Within ωB97M-V//ωB97X-D3(BJ), the bimolecular gas-phase insertion step SiHCl + WOF4 → WO(SiHClF)F3 (remark: this method missed its lab check on transition metals' reaction enthalpies) is found to have a ΔHr(T = 298 K) of -187.5 kJ mol⁻¹, a ΔrG(100 °C, 1 bar) of -130.4 kJ mol⁻¹, a ΔrG(200 °C, 1 bar) of -114.3 kJ mol⁻¹, a ΔrG(300 °C, 1 bar) of -98.2 kJ mol⁻¹ and a ΔrG(400 °C, 1 bar) of -82.2 kJ mol⁻¹.
Within r²SCAN, decohesion between adjacent (100) planes in Ge (Fd-3m) (cut between atomic planes 1.42 Å apart) (remark: on a k-mesh that may miss the band edges) is found to have a calculated bandgap at a rigid opening displacement of 0.15 Å of 0.14 eV, a calculated bandgap at a rigid opening displacement of 0.3 Å of 0.06 eV, a calculated bandgap at a rigid opening displacement of 0.45 Å of 0.00 eV, a calculated bandgap at a rigid opening displacement of 0.6 Å of 0.00 eV, a calculated bandgap at a rigid opening displacement of 0.8 Å of 0.00 eV and a calculated bandgap at a rigid opening displacement of 1.05 Å of 0.00 eV.
Within r²SCAN, an In atom (bonded to 6 O at 2.13 to 2.35 Å) in amorphous In-Ga oxide (In:Ga = 3:1) (defect-free, quenched sample 6) (remark: such values missed their lab check, which had only other elements; a learned potential made the glass) is found to have a nuclear quadrupole interaction constant C_Q(¹¹⁵In) of 78 MHz and an electric field gradient asymmetry parameter of 0.61.
Within optB88-vdW//rev-vdW-DF2, H loss from SiH3CH3* to form SiH2CH3* and H* on the Si-terminated (112) facet of tetragonal-phase MoSi2 already carrying 16.9 Si adatoms per nm² (1.24 nm² cell) (remark: the same calculation in rev-vdW-DF2 missed its lab check on clean surfaces' barriers; the surface itself rearranges; the layer rearranges into a lower form than its reference; the layer has a lower arrangement that the search missed; counts from the reactant's rearranged layer) is found to have an activation energy from the adsorbed reactant of 0.35 eV.
Within r2SCAN+rVV10//rev-vdW-DF2, the bond-breaking step HCOOH* → COOH* + H* on oxygen-precovered ruthenium (10-15), 8.9 O nm⁻² (1.35 nm² cell) (remark: the same calculation in rev-vdW-DF2 missed its lab check on clean surfaces' barriers; the layer rearranges into a higher form than its reference, and a lower one may exist; the search may have missed a lower arrangement of the layer; the clean surface's value is doubtful) is found to have a transition-state destabilization relative to the clean surface, both energies referenced to the gas (positive = less stable) of 1.28 eV.
Within r2SCAN+rVV10 on r2SCAN geometries, an Sn atom inserted into amorphous TiO2 (charge +2, Fermi level at mid-gap, mean over cells' lowest sites) (remark: not checked against measurements; a learned potential made the glass) is found to have a dissolution energy relative to bulk Sn of -1.92 eV and a solution energy relative to a free Sn atom of -5.31 eV.
The (Mg_Ti–F_O) defect complex in tetragonal SrTiO3 (I4/mcm) (charge 0, spin 1/2, on the O site with 4 Sr and 2 Ti at a mean 2.49 Å, about C1 symmetry, nucleus: O with 1 Ti at 2.02 Å, 1 Mg at 2.04 Å and 3 Sr at 2.72 to 2.83 Å, with the most spin) was studied in DD-PBE0 on HSE06 geometries (remark: this charge is never the stable one; some of the distortion may be the host's own), where its isotropic hyperfine parameter a for ¹⁷O equals -31.3 MHz, its uniaxial hyperfine constant b of the oxygen-17 nucleus (A∥ = a + 2b) equals -100 MHz, its CQ(¹⁷O) equals -12.2 MHz and its spin density integrated over the atom's Voronoi cell equals 0.669 electrons.
Within r2SCAN with half a core hole, the O atom (of those within 4 Å) whose 1s level changes most at an O vacancy (charge 0) in a-Ga-Zn-O (cation ratio Ga:Zn = 2:1) (remark: such values missed their lab check; a learned potential made the glass; some sites include a lasting rearrangement of the glass) is found to have a site-averaged oxygen K-edge X-ray absorption onset for the 3 atoms bound to 1 gallium and 3 zinc (taken at 0.25 Mb after 1 eV broadening and calibration to the experimental peak of ZnO) of 532.09 eV, an O K-edge XAS centroid (528–548 eV, 1 eV broadening, calibrated to the measured ZnO peak, averaged over 32 sites) of 539.10 eV, a center of gravity of the O K-edge absorption spectrum between 528 and 548 eV (broadened by 1 eV, calibrated against the measured peak of ZnO, lowest of 32 sites) of 538.56 eV, a normalized first moment of the O K-edge XAS over 528–548 eV (1 eV broadening, energy axis aligned to the experimental ZnO peak, highest of 32 sites) of 539.72 eV, a dispersion (1 s.d.) of oxygen K-edge X-ray absorption centroids across 32 sites of 0.26 eV and a centroid of the O K-edge X-ray absorption spectrum from 528 to 548 eV, broadened by 1 eV, aligned to the experimental peak of ZnO and averaged over the 11 O sites coordinated by 2 Ga and 1 Zn of 539.14 eV.